Task: estimate the B3LYP-D4/C-PCM result for MoO$_{2}$(OH)-OMoO$_{2}$OH (MoO$_{3}$ cluster model) + F⁻ at TS1 of aqueous Mo-O bond cleavage (1 further explicit water, etchant at 1 mol/L, a path on which the metal first binds the new group; at this point: Mo-F forms and H transfer).
Answer: Mo–O(leaving group) distance 1.869 angstrom, magnitude of the imaginary frequency ν‡ 131 cm⁻¹, internuclear distance of the nascent Mo–F bond 2.412 angstrom and bond angle between the attacking and departing groups 79 degrees

Q: What does ωB97X-D3(BJ) give for the transition state of the gas-phase protolysis MoO2(acac)2 + (CH3)3CNH2 → MoO2((CH3)3CNH)(acac) + Hacac (singlet path; Hacac: acetylacetone (enol), acac: acetylacetonate)?
A: The r_Mo–O (breaking bond) is 2.30 angstrom, the Mayer bond order (MBO) of the Mo–O bond being broken is 0.29, the r_H–N (breaking bond) is 1.61 angstrom, the Mayer bond order (MBO) of the H–N bond being broken is 0.18, the distance between the Mo and N atoms of the bond being made is 2.04 angstrom and the Mayer's bond order for the nascent molybdenum-nitrogen bond is 0.82.